DFT results

When the (001) facet of SrCu2O3 in Cmmm (a half layer of Sr termination above Cu2O3, from the bulk band edges) is calculated with HSE06, the ionization energy is 2.68 eV.

When Sm substituting for La in La2Si2O7 in P1 (Wyckoff site 1a, x = 0.06, y = 0.53, z = 0.48) is calculated with r2SCAN with HSE06 band edges (remark: 4f levels left out), the (0/-) defect level above the top of the valence band is 5.74 eV and the (0/-) defect level below the bottom of the conduction band is 0.42 eV.

When the (111) facet of cubic BaCl2 in Fm-3m (Cl termination above Ba) is calculated with r2SCAN+rVV10, the perpendicular relaxation of the outermost chlorine atoms away from the slab's central plane is 0.03 angstrom.

We ran r²SCAN on ZrNiSb in Pnma and found that its nearest-neighbour Ni–Sb distance is 2.50 angstrom and its nearest-neighbour Zr–Ni distance is 2.92 angstrom.